First-principles data

amorphous phase of InGaZnO4 (3 K/ps quench), defect-free, quenched sample 1 / LAK ΔSCF on r²SCAN geometries (remark: such values missed their lab check; a learned potential made the glass) / offset of the average oxygen 1s minus indium 3d binding-energy difference from the crystalline In2O3 value: 0.15 eV / avg. O 1s − Ga 2p BE separation shift (sample minus β-Ga2O3 crystal): -0.29 eV / offset of the average oxygen 1s minus zinc 2p binding-energy difference from the crystalline ZnO value: -0.34 eV
amorphous oxide with a metal composition of In:Ga:Zn = 2:1:1, defect-free, quenched sample 3 / LAK ΔSCF on r²SCAN geometries (remark: such values missed their lab check; a learned potential made the glass) / offset of the average oxygen 1s minus indium 3d binding-energy difference from the crystalline In2O3 value: -0.03 eV / avg. O 1s − Ga 2p BE separation shift (sample minus β-Ga2O3 crystal): -0.42 eV / offset of the average oxygen 1s minus zinc 2p binding-energy difference from the crystalline ZnO value: -0.54 eV
amorphous oxide with a metal composition of In:Ga:Zn = 4:1:1, defect-free, quenched sample 4 / r²SCAN ΔSCF (remark: such values missed their lab check; a learned potential made the glass) / offset of the average oxygen 1s minus indium 3d binding-energy difference from the crystalline In2O3 value: 0.00 eV / avg. O 1s − Ga 2p BE separation shift (sample minus β-Ga2O3 crystal): -0.51 eV / offset of the average oxygen 1s minus zinc 2p binding-energy difference from the crystalline ZnO value: -0.53 eV
indium gallium oxide (amorphous, 3 In per 1 Ga), defect-free, quenched sample 3 / r²SCAN ΔSCF (remark: such values missed their lab check; a learned potential made the glass) / offset of the average oxygen 1s minus indium 3d binding-energy difference from the crystalline In2O3 value: -0.09 eV / avg. O 1s − Ga 2p BE separation shift (sample minus β-Ga2O3 crystal): -0.37 eV
indium zinc oxide (amorphous, 1 In per 1 Zn), defect-free, quenched sample 3 / r²SCAN ΔSCF (remark: such values missed their lab check; a learned potential made the glass) / offset of the average oxygen 1s minus indium 3d binding-energy difference from the crystalline In2O3 value: 0.04 eV / offset of the average oxygen 1s minus zinc 2p binding-energy difference from the crystalline ZnO value: -0.50 eV